PET-OMAD-S (machine-learned potential) predicts that the (100) surface of Mg2SSe (Pmmn) (3.8 Å film) has an E_surf of 0.64 J m⁻².

DFT-PBEsol gives La4AgAu3 (Pm) a calculated electronic band gap of 0.00 eV.

DFT-r2SCAN predicts that the neutral H_i defect in Ba2GaSnP (P-1, No. 2) (30 atoms/cell) has a displacement d_max of the most displaced host atom of 0.134 angstrom.

DFT-HSE06 gives a (110) surface slab of MoPtPd (thickness ≈ 11 Å, indices referred to the ordered cell, Ni substituted for the outermost Pd) an electronic density of states near the Fermi level (within about 0.2 eV) of 0.596 states/eV per atom.

DFT-HSE06 predicts that W7Ni6 (R-3m) has a calculated electronic band gap of 0.00 eV.

rev-vdW-DF2 gives a (001) surface slab of MoNiB2 (approximately 13 Å thick, indexed in the unit cell of the ordered structure) a WF of 4.86 eV.

DFT-r2SCAN predicts that the neutral Va_Mn defect (site 2 of 2) in Mn6IrCo (P-6m2, No. 187) (24-atom host supercell, chemical potentials taken from the elemental phases) has a formation energy of 2.23 eV.

DFT-r2SCAN predicts that Mg3Ag3Zn2 (100) (Immm, No. 71) (5.0-Å-thick slab) has a WF of 3.79 eV.

WC gives the Te_Se defect (next to 1 Nb and 2 Se) in a sheet of NbSe5 (site fraction 1/30) an electronic density of states near the Fermi level (within about 0.4 eV) of 0.300 states/eV per atom.

optPBE-vdW predicts that Zr6AlGaSe2 (Amm2, No. 38) has an electronic density of states near the Fermi level (within about 0.4 eV) of 0.634 states/eV per atom and an excess enthalpy over a mechanical mixture of Cmcm Zr3AlSe and Cmcm Zr3GaSe of 0.625 meV atom⁻¹.

DFT-PBEsol predicts that Y5Bi4Te (110) (I4/m, No. 87) (13.9-Å-thick slab) has a calculated electronic band gap of 0.00 eV.

vdW-DF-cx predicts that HfTaN (100) (P4/nmm, No. 129) (6.5-Å-thick slab) (remark: doubtful: it includes the strain energy of another functional's geometry) has an E_surf of 3.04 J m⁻².

DFT-HSE06 predicts that Rb3BAs2 (110) (C2/c, No. 15) (13.0-Å-thick slab) has an electron affinity of 1.33 eV.

DFT-HSE06 gives Ti2Pd2GaSb (I-42d, No. 122) a calculated largest spacing between adjacent energy levels near the Fermi level of 0.858 eV and a calculated gap between the highest occupied and lowest unoccupied levels of 0.858 eV.

r2SCAN+D3(BJ)-ATM predicts that CsCl-type BeTi has a calculated gap between the highest occupied and lowest unoccupied levels of 0.000 eV.

DFT-PBEsol predicts that the Se_Sb defect (site 5 of 5) in Ga5AlPSb5 (P1, No. 1) (site fraction 1/10) (remark: doubtful) has a substitution energy E_sub of -0.51 eV.

DFT-r2SCAN predicts that a neutral F vacancy (site 4 of 6) in Ag3SbF12 (P-1) (32-atom cell) (remark: doubtful) has a total magnetic moment per cell of 1 μ_B.

r2SCAN+D3(BJ) gives the Pb_Sb defect (next to 6 Se) in Sb2Se2Te (R3m, No. 160) (site fraction 1/14) a substitution energy E_sub of -0.49 eV.

DFT-HSE06 predicts that a neutral P-on-As antisite in La6P3As2Bi (C2/m) (36-atom cell) has a calculated gap between the highest occupied and lowest unoccupied levels of 0.000 eV.

DFT-HSE06 gives Ca5Ag (100) (C2/m, No. 12) (12.1-Å-thick slab) (remark: doubtful: it includes the strain energy of another functional's geometry) an E_surf of 0.49 J m⁻².

DFT-PBEsol predicts that CaNbBi2O8 (010) (Cmmm, No. 65) (7.1-Å-thick slab) has an electronic density of states near the Fermi level (within about 0.2 eV) of 0.191 states/eV per atom.

DFT-HSE06 predicts that the (11-20) surface of Rb2LiRhBr6 (P-3m1) (14.5 Å film) has a mean NN distance of 2.700 angstrom, an extent of the slab's atomic coordinates along the surface normal of 14.42 angstrom and a shortest interatomic distance of 2.475 angstrom.

DFT-PBEsol gives Rh3Cu4Ni (Cmmm, No. 65) (remark: doubtful) a net magnetic moment μ of 0.19 μ_B/atom.

DFT-PBEsol predicts that the (110) surface of ErAg2In (Fm-3m) (7.3 Å film) has a mean NN distance of 2.918 angstrom, an extent of the slab's atomic coordinates along the surface normal of 5.191 angstrom and a shortest interatomic distance of 2.891 angstrom.

DFT-r2SCAN predicts that a neutral Rb vacancy in RbAgF2 (R-3m) (28-atom cell) has an average outward relaxation of the first-neighbor shell around the defect of 0.943 angstrom and a displacement d_max of the most displaced host atom of 1.040 angstrom.

DD-r2SCANH predicts that the Si_O defect in Mg2GeO4 (Fd-3m, No. 227) (site fraction 1/32) has a calculated largest spacing between adjacent energy levels near the Fermi level of 3.230 eV, a calculated gap between the highest occupied and lowest unoccupied levels of 3.230 eV, a total magnetic moment per cell of 2 μ_B and a largest atomic spin magnetic moment of 0.603 μ_B. Measurements on Mg2GeO4 (spinel, Fd-3m) find an optical gap of 5.1 eV (film, spectroscopic ellipsometry).

DFT (LDA) gives the (11-20) surface of Hf2ZrNbN4 (R-3m) (4.7 Å film) a WF of 3.47 eV.

r2SCAN+rVV10 predicts that HfCoSi (100) (I4/mmm, No. 139) (3.7-Å-thick slab) has a calculated electronic band gap of 0.00 eV.

DFT-r2SCAN gives Cd substituting for Sn in Y3SnC (Pm-3m) (1 in 8) a cell length a of 4.892 angstrom, an average bond length at the dopant site (12 nearest neighbors) of 3.445 angstrom and a ΔV_atom/V_atom of 0.246 %.

DFT-HSE06 gives the Fe_Cu defect (next to 3 In and 6 Y) in YCuIn (P31m, No. 157) (site fraction 1/9) an electronic density of states near the Fermi level (within about 0.4 eV) of 0.379 states/eV per atom, a spin polarisation in the vicinity of the Fermi level of -0.88 %, a total magnetic moment per cell of 2.057 μ_B and a largest atomic spin magnetic moment of 2.919 μ_B.

r2SCAN+rVV10 gives PbSnSSe (11-20) (R3m, No. 160) (4.2-Å-thick slab) (remark: doubtful: the cells may differ in a second way, such as a distortion that only some of them made, so their differences needn't come from the stated change) an E_vac − E_VBM of 4.79 eV.

DFT-r2SCAN gives the neutral Va_H defect (2-fold site) in Sr2H3B5O11 (C2, No. 5) (42-atom host supercell, chemical potentials taken from the elemental phases) a formation energy of 2.90 eV.